When Ca2CdP2 (Cmc2_1) is calculated with the study of doping limits (r2SCAN, against HSE06's band edges), the E_CBM − E_pin for n-type doping is 0.36 eV and the VBM-referenced Fermi energy at the hole-doping limit is 0.22 eV. When RbAuSnSe3 (P4cc) is calculated with the study of doping limits (r2SCAN+rVV10, against HSE06's band edges), the E_CBM − E_pin for n-type doping is 0.40 eV and the VBM-referenced Fermi energy at the hole-doping limit is 0.45 eV.